Simulation summary

## reaction Al(N(CH3)2)I2* → Al(N(CH3)2)I* + I* on Al/Cu-terminated θ-CuAl2(101)
harmonic transition-state theory on rev-vdW-DF2 results
remark: this method missed its lab check on barriers
log10(k1/s⁻¹), forward step, T = 200 °C: 11.4
log10(k1/s⁻¹), forward step, T = 300 °C: 11.6
log10(k1/s⁻¹), forward step, T = 400 °C: 11.8
lg(k_rev/s⁻¹) at 300 °C, site-normalised, unit coverages: 11.4
log10 of the reactive sticking probability at 300 °C: 0.0

## ScBr3* → ScBr2* + Br* on Al/Sc-terminated Al3Sc(111) with 3.4 preadsorbed CH3CH(CH2)CH3 per nm², slab area 1.16 × 10⁻¹⁴ cm² per cell
harmonic transition-state theory on rev-vdW-DF2 results
remark: this method missed its lab check on clean surfaces' barriers; the layer rearranges into a higher form than its reference, and a lower one may exist; the barrier may be too high, as the path starts above the reactants' lowest state; the saddle has no imaginary mode on a rigid slab; may be too fast, as any rise to the separated fragments isn't counted
log10(k1/s⁻¹), forward step, T = 200 °C: 6.2
log10(k1/s⁻¹), forward step, T = 300 °C: 7.2
log10(k1/s⁻¹), forward step, T = 400 °C: 8.0

## the reaction SiH3N(CH3)2* → N(CH3)2* + SiH3* on Ni-terminated δ-Ni2Si(100) (axes b < a < c) precovered with 2.9 PF3 per nm², 1.05 nm² cell
harmonic transition-state theory on r2SCAN+rVV10//rev-vdW-DF2 results
remark: the same calculation in rev-vdW-DF2 missed its lab check on clean surfaces' barriers; the layer rearranges into a higher form than its reference, and a lower one may exist; an adsorbed state may be short-lived; it may split as it lands; may be too fast, as any rise to the separated fragments isn't counted
log10(k1/s⁻¹), forward step, T = 200 °C: 4.6
log10(k1/s⁻¹), forward step, T = 300 °C: 6.1
log10(k1/s⁻¹), forward step, T = 400 °C: 7.1

## reaction TiCp2(NH)* + H* → TiCp(NH)* + CpH* on N/Ti-terminated TiN(100)
harmonic transition-state theory on optB88-vdW//rev-vdW-DF2 results
remark: the same calculation in rev-vdW-DF2 missed its lab check on barriers; only an estimate, as no saddle converged
lg(kf/s⁻¹) at 200 °C, site-normalised, unit coverages: 4.4
lg(kf/s⁻¹) at 300 °C, site-normalised, unit coverages: 6.1
lg(kf/s⁻¹) at 400 °C, site-normalised, unit coverages: 7.3
lg(k_rev/s⁻¹) at 300 °C, site-normalised, unit coverages: 10.4

## AlCl3* decomposition to AlCl2* + Cl* over Al/Ni-terminated NiAl(110) with 22.4 atoms/nm² of predeposited nickel, slab area 0.94 × 10⁻¹⁴ cm² per cell
harmonic transition-state theory on rev-vdW-DF2 results
remark: this method missed its lab check on clean surfaces' barriers; the surface itself rearranges; the program warned about an electronic state; the layer rearranges into a higher form than its reference, and a lower one may exist; may be too fast, as any rise to the separated fragments isn't counted
log10(k1/s⁻¹), forward step, T = 200 °C: 10.5
log10(k1/s⁻¹), forward step, T = 300 °C: 10.9
log10(k1/s⁻¹), forward step, T = 400 °C: 11.2

## reaction SiO* → O* + Si* on Si-terminated Mo3Si(110) precovered with 17.7 Si per nm², slab area 1.35 × 10⁻¹⁴ cm² per cell
harmonic transition-state theory on RPBE//rev-vdW-DF2 results
remark: the surface itself rearranges; the barrier may be too high, as the path starts above the reactants' lowest state; the search may have missed a lower arrangement of the layer
log10(k1/s⁻¹), forward step, T = 200 °C: 1.7
log10(k1/s⁻¹), forward step, T = 300 °C: 3.7
log10(k1/s⁻¹), forward step, T = 400 °C: 5.0
lg(k_rev/s⁻¹) at 300 °C, site-normalised, unit coverages: 1.8

## reaction Ru(CH2CHCH2)2(cod)* → Ru(CH2CHCH2)(CH2CHCH)(cod)* + H* on Ru(0001) precovered with 10.1 H per nm², 1.59 nm² cell, cod: 1,5-cyclooctadiene
harmonic transition-state theory on optB88-vdW//rev-vdW-DF2 results
remark: the same calculation in rev-vdW-DF2 missed its lab check on clean surfaces' barriers; the search may have missed a lower arrangement of the layer; the barrier may be too low, as DFT didn't follow the whole path; may be too fast, as any rise to the separated fragments isn't counted
log10(k1/s⁻¹), forward step, T = 200 °C: 9.4
log10(k1/s⁻¹), forward step, T = 300 °C: 9.9
log10(k1/s⁻¹), forward step, T = 400 °C: 10.2

## decomposition of surface-bound CHC(O)CCHCO to surface-bound CHC(O)CCHC and oxygen adatom on Ir(100)
harmonic transition-state theory on rev-vdW-DF2 results
remark: this method missed its lab check on barriers
log10(k1/s⁻¹), forward step, T = 200 °C: 0.8
log10(k1/s⁻¹), forward step, T = 300 °C: 2.8
log10(k1/s⁻¹), forward step, T = 400 °C: 4.2
lg(k_rev/s⁻¹) at 300 °C, site-normalised, unit coverages: 3.8

## MoSi2(110) surface step CH3N(a) → CH3(a) + N(a) (tetragonal phase, Mo/Si-terminated)
harmonic transition-state theory on RPBE//rev-vdW-DF2 results
log10(k1/s⁻¹), forward step, T = 200 °C: -4.0
log10(k1/s⁻¹), forward step, T = 300 °C: -1.1
log10(k1/s⁻¹), forward step, T = 400 °C: 1.0
lg(k_rev/s⁻¹) at 300 °C, site-normalised, unit coverages: -0.1

## the reaction Zr(cyclo[CCHCHCHCH])* → Zr* + cyclo[CCHCHCHCH]* on Al-terminated D023-ZrAl3(110)
harmonic transition-state theory on optB88-vdW//rev-vdW-DF2 results
remark: the same calculation in rev-vdW-DF2 missed its lab check on barriers
log10(k1/s⁻¹), forward step, T = 200 °C: -10.5
log10(k1/s⁻¹), forward step, T = 300 °C: -6.3
log10(k1/s⁻¹), forward step, T = 400 °C: -3.4
lg(k_rev/s⁻¹) at 300 °C, site-normalised, unit coverages: 7.0

## reaction Ni(Cp)* → Ni(cyclo[CCHCHCHCH])* + H* on Al-terminated Ni2Al3(10-11)
harmonic transition-state theory on RPBE//rev-vdW-DF2 results
log10(k1/s⁻¹), forward step, T = 200 °C: -3.8
log10(k1/s⁻¹), forward step, T = 300 °C: -1.0
log10(k1/s⁻¹), forward step, T = 400 °C: 1.0
lg(k_rev/s⁻¹) at 300 °C, site-normalised, unit coverages: 1.5

## surface reaction WCl6_ad → WCl5_ad + Cl_ad on Si-terminated WSi2(112) (tetragonal phase) in the presence of 4.8 coadsorbed I per nm², slab area 1.24 × 10⁻¹⁴ cm² per cell
harmonic transition-state theory on RPBE//rev-vdW-DF2 results
remark: the layer rearranges into a higher form than its reference, and a lower one may exist; the saddle has no imaginary mode on a rigid slab; may be too fast, as any rise to the separated fragments isn't counted; the reactant is unbound in this method, so this means little
log10(k1/s⁻¹), forward step, T = 200 °C: 5.6
log10(k1/s⁻¹), forward step, T = 300 °C: 6.8
log10(k1/s⁻¹), forward step, T = 400 °C: 7.7

## the reaction SiBr3I* → SiBr2I* + Br* on Si-terminated Mo5Si3(110)
harmonic transition-state theory on optB88-vdW//rev-vdW-DF2 results
remark: the same calculation in rev-vdW-DF2 missed its lab check on barriers; DFT didn't follow the whole path
log10(k1/s⁻¹), forward step, T = 200 °C: 11.7
log10(k1/s⁻¹), forward step, T = 300 °C: 11.9
log10(k1/s⁻¹), forward step, T = 400 °C: 12.0
lg(k_rev/s⁻¹) at 300 °C, site-normalised, unit coverages: -3.8
log10 of the reactive sticking probability at 300 °C: 0.0

## dissociation of adsorbed CH3C(CH2)NCHCH into adsorbed CH2C(CH2)NCHCH and H on Ni/Si-terminated NiSi(010) (b < a < c setting)
harmonic transition-state theory on optB88-vdW//rev-vdW-DF2 results
remark: the same calculation in rev-vdW-DF2 missed its lab check on barriers
log10(k1/s⁻¹), forward step, T = 200 °C: 5.4
log10(k1/s⁻¹), forward step, T = 300 °C: 6.6
log10(k1/s⁻¹), forward step, T = 400 °C: 7.5
lg(k_rev/s⁻¹) at 300 °C, site-normalised, unit coverages: 5.7

## reaction Si2H6* → 2 SiH3* on Si-terminated CoSi2(111) precovered with 3.4 acac per nm², 1.49 nm² cell, acac: acetylacetonate
harmonic transition-state theory on r2SCAN+rVV10//rev-vdW-DF2 results
remark: the same calculation in rev-vdW-DF2 missed its lab check on clean surfaces' barriers; the layer has a lower arrangement that the search missed; the barrier may be too high, as the path starts above the reactants' lowest state; the surface itself rearranges; the layer rearranges into a higher form than its reference, and a lower one may exist; the barrier may be too low, as DFT didn't follow the whole path
log10(k1/s⁻¹), forward step, T = 200 °C: -7.3
log10(k1/s⁻¹), forward step, T = 300 °C: -4.0
log10(k1/s⁻¹), forward step, T = 400 °C: -1.7
log10 of the unblocked reaction probability per gas-surface encounter at 300 °C (no blocking by the layer): -16.9

## the reaction Si2H6* → 2 SiH3* on Si-terminated C54-TiSi2(111) precovered with 3.9 (Cp) per nm², 1.82 nm² cell
harmonic transition-state theory on r2SCAN+rVV10//rev-vdW-DF2 results
remark: the same calculation in rev-vdW-DF2 missed its lab check on clean surfaces' barriers; the layer has a lower arrangement that the search missed
log10(k1/s⁻¹), forward step, T = 200 °C: -2.8
log10(k1/s⁻¹), forward step, T = 300 °C: -0.6
log10(k1/s⁻¹), forward step, T = 400 °C: 1.0
log10 of the unblocked reaction probability per gas-surface encounter at 300 °C (no blocking by the layer): -13.2

## Hf(NH2)Br2(a) → Hf(NH2)Br(a) + Br(a) on HfN(100)-Hf/N
harmonic transition-state theory on rev-vdW-DF2 results
remark: this method missed its lab check on barriers
log10(k1/s⁻¹), forward step, T = 200 °C: 10.3
log10(k1/s⁻¹), forward step, T = 300 °C: 10.7
log10(k1/s⁻¹), forward step, T = 400 °C: 10.9
lg(k_rev/s⁻¹) at 300 °C, site-normalised, unit coverages: 9.7

## reaction Al(CH3CH(CH2)CH3)I* → Al(CH3CH(CH2)CH3)* + I* on Al/Cu-terminated η2-CuAl(001) (axes b < c < a)
harmonic transition-state theory on rev-vdW-DF2 results
remark: this method missed its lab check on barriers
log10(k1/s⁻¹), forward step, T = 200 °C: 10.5
log10(k1/s⁻¹), forward step, T = 300 °C: 10.8
log10(k1/s⁻¹), forward step, T = 400 °C: 11.0
lg(k_rev/s⁻¹) at 300 °C, site-normalised, unit coverages: 10.1

## decomposition of surface-bound CH3C(CH)O to surface-bound CH3C(C)O and hydrogen adatom on Pt(111)
harmonic transition-state theory on RPBE//rev-vdW-DF2 results
log10(k1/s⁻¹), forward step, T = 200 °C: 8.3
log10(k1/s⁻¹), forward step, T = 300 °C: 9.3
log10(k1/s⁻¹), forward step, T = 400 °C: 10.1
lg(k_rev/s⁻¹) at 300 °C, site-normalised, unit coverages: 4.7

## SiBrI2(ads) → SiI2(ads) + Br(ads) on clean Si-terminated ZrSi2(021), axes c < a < b
harmonic transition-state theory on r2SCAN+rVV10//rev-vdW-DF2 results
remark: the same calculation in rev-vdW-DF2 missed its lab check on barriers
log10(k1/s⁻¹), forward step, T = 200 °C: 5.9
log10(k1/s⁻¹), forward step, T = 300 °C: 7.1
log10(k1/s⁻¹), forward step, T = 400 °C: 8.0
lg(k_rev/s⁻¹) at 300 °C, site-normalised, unit coverages: -0.6

## reaction SiH3CH3* → CH3* + SiH3* on the Co/Si termination of CoSi(100) precovered by CH2CHCH2 at 3.4 per nm², slab area 1.17 × 10⁻¹⁴ cm² per cell
harmonic transition-state theory on RPBE//rev-vdW-DF2 results
remark: the layer rearranges into a higher form than its reference, and a lower one may exist; the reactant is unbound in this method, so this means little
log10(k1/s⁻¹), forward step, T = 200 °C: -3.2
log10(k1/s⁻¹), forward step, T = 300 °C: -0.5
log10(k1/s⁻¹), forward step, T = 400 °C: 1.3

## reaction TaH3(NH3)Cp2* → TaH2(NH3)Cp2* + H* on N-terminated ε-TaN(10-11)
harmonic transition-state theory on rev-vdW-DF2 results
remark: this method missed its lab check on barriers; an adsorbate's ring lies on the surface, and has nearly left its metal; a lower path, on which other bonds change too, may exist
log10(k1/s⁻¹), forward step, T = 200 °C: 9.1
log10(k1/s⁻¹), forward step, T = 300 °C: 9.8
log10(k1/s⁻¹), forward step, T = 400 °C: 10.3
lg(k_rev/s⁻¹) at 300 °C, site-normalised, unit coverages: -3.3

## the reaction (CH3)3CNH2* → CH3C(CH2)(CH3)NH2* + H* on Mo(110) precovered with 3.6 N(CH3)2 per nm², 1.12 nm² cell
harmonic transition-state theory on optB88-vdW//rev-vdW-DF2 results
remark: the same calculation in rev-vdW-DF2 missed its lab check on clean surfaces' barriers; the layer rearranges into a higher form than its reference, and a lower one may exist; may be too fast, as any rise to the separated fragments isn't counted
log10(k1/s⁻¹), forward step, T = 200 °C: 4.6
log10(k1/s⁻¹), forward step, T = 300 °C: 6.0
log10(k1/s⁻¹), forward step, T = 400 °C: 6.9
log10 of the unblocked reaction probability per gas-surface encounter at 300 °C (no blocking by the layer): -9.3

## decomposition of adsorbed CH3C to adsorbed CH3 and adsorbed atomic carbon on Al/Ru-terminated RuAl(110)
harmonic transition-state theory on r2SCAN+rVV10//rev-vdW-DF2 results
remark: the same calculation in rev-vdW-DF2 missed its lab check on barriers; the slab's lower magnetic state isn't used
log10(k1/s⁻¹), forward step, T = 200 °C: -5.2
log10(k1/s⁻¹), forward step, T = 300 °C: -2.0
log10(k1/s⁻¹), forward step, T = 400 °C: 0.2
lg(k_rev/s⁻¹) at 300 °C, site-normalised, unit coverages: 1.5

## reaction Rh(C2H4)2(acac)* → Rh(C2H4)(acac)* + C2H4* on Rh(111) precovered with 1.3 acac per nm², 1.57 nm² cell, acac: acetylacetonate
harmonic transition-state theory on rev-vdW-DF2 results
remark: this method missed its lab check on clean surfaces' barriers; DFT didn't follow the whole path; may be too fast, as any rise to the separated fragments isn't counted
log10(k1/s⁻¹), forward step, T = 200 °C: 7.9
log10(k1/s⁻¹), forward step, T = 300 °C: 8.9
log10(k1/s⁻¹), forward step, T = 400 °C: 9.5
log10 of the unblocked reaction probability per gas-surface encounter at 300 °C (no blocking by the layer): 0.0

## elementary step Si2H6* → SiH3SiH2* + H* on the Si termination of NbSi2(10-12) at 9.1 nm⁻² Cl precoverage, slab area 1.53 × 10⁻¹⁴ cm² per cell
harmonic transition-state theory on r2SCAN+rVV10//rev-vdW-DF2 results
remark: the same calculation in rev-vdW-DF2 missed its lab check on clean surfaces' barriers; the surface itself rearranges; the layer rearranges into a lower form than its reference; an adsorbed state may be short-lived; it may split as it lands; the layer has a lower arrangement that the search missed; counts from the reactant's rearranged layer; the top may be too high, as its layer is in a higher form than the reactant's; the search may have missed a lower arrangement of the layer; may include a further rebuilding of the surface; the barrier may be far too high, as the top wasn't joined to the reactant; getting through the layer probably has a higher barrier; no saddle, as the path falls straight to the products
log10(k1/s⁻¹), forward step, T = 200 °C: -0.2
log10(k1/s⁻¹), forward step, T = 300 °C: 1.6
log10(k1/s⁻¹), forward step, T = 400 °C: 2.9

## Co–I bond scission of CoI* to Co* + I* over Co(0001)
harmonic transition-state theory on optB88-vdW//rev-vdW-DF2 results
remark: the same calculation in rev-vdW-DF2 missed its lab check on barriers
log10(k1/s⁻¹), forward step, T = 200 °C: 11.5
log10(k1/s⁻¹), forward step, T = 300 °C: 11.6
log10(k1/s⁻¹), forward step, T = 400 °C: 11.7
lg(k_rev/s⁻¹) at 300 °C, site-normalised, unit coverages: 10.7

## H2* → 2 H* on silicon-terminated TaSi2(10-12) precovered with 11.8 silicon atoms per square nanometre, slab area 1.53 × 10⁻¹⁴ cm² per cell
harmonic transition-state theory on rev-vdW-DF2 results
remark: this method missed its lab check on clean surfaces' barriers
log10(k1/s⁻¹), forward step, T = 200 °C: 4.7
log10(k1/s⁻¹), forward step, T = 300 °C: 5.6
log10(k1/s⁻¹), forward step, T = 400 °C: 6.2
lg(k_rev/s⁻¹) at 300 °C, site-normalised, unit coverages: -1.0
log10 of the reactive sticking probability at 300 °C: -6.3

## reaction TiBr4* → TiBr3* + Br* on Al-terminated γ-TiAl(110) precovered with 17.5 Al per nm², slab area 1.37 × 10⁻¹⁴ cm² per cell
harmonic transition-state theory on r2SCAN+rVV10//rev-vdW-DF2 results
remark: the same calculation in rev-vdW-DF2 missed its lab check on clean surfaces' barriers; the energy of spin polarization is rev-vdW-DF2's; the slab's lower magnetic state isn't used; may be too fast, as any rise to the separated fragments isn't counted
log10(k1/s⁻¹), forward step, T = 200 °C: 10.9
log10(k1/s⁻¹), forward step, T = 300 °C: 11.2
log10(k1/s⁻¹), forward step, T = 400 °C: 11.5
log10 of the reactive sticking probability at 300 °C: 0.0

## the reaction Pt(CH3)3(Cp)* → Pt(CH2)(CH3)2(Cp)* + H* on Si-terminated PtSi(011) (axes b < a < c) precovered with 5.7 I per nm², 1.58 nm² cell
harmonic transition-state theory on rev-vdW-DF2 results
remark: this method missed its lab check on clean surfaces' barriers; the surface itself rearranges; may be too fast, as any rise to the separated fragments isn't counted
log10(k1/s⁻¹), forward step, T = 200 °C: -12.2
log10(k1/s⁻¹), forward step, T = 300 °C: -8.1
log10(k1/s⁻¹), forward step, T = 400 °C: -5.2

## the reaction SiBrI2* → SiBrI* + I* on Si-terminated HfSi(210) (axes b < c < a)
harmonic transition-state theory on RPBE//rev-vdW-DF2 results
log10(k1/s⁻¹), forward step, T = 200 °C: 11.9
log10(k1/s⁻¹), forward step, T = 300 °C: 12.0
log10(k1/s⁻¹), forward step, T = 400 °C: 12.1
lg(k_rev/s⁻¹) at 300 °C, site-normalised, unit coverages: 9.2

## dissociation of Mo(HBr)NBr3* into MoNBr3* and HBr* on Mo/N-terminated β-Mo2N(001)
harmonic transition-state theory on optB88-vdW//rev-vdW-DF2 results
remark: the same calculation in rev-vdW-DF2 missed its lab check on barriers; the program warned about an electronic state; no saddle was found on the path
log10(k1/s⁻¹), forward step, T = 200 °C: 10.1
log10(k1/s⁻¹), forward step, T = 300 °C: 10.9
log10(k1/s⁻¹), forward step, T = 400 °C: 11.4
lg(k_rev/s⁻¹) at 300 °C, site-normalised, unit coverages: 9.5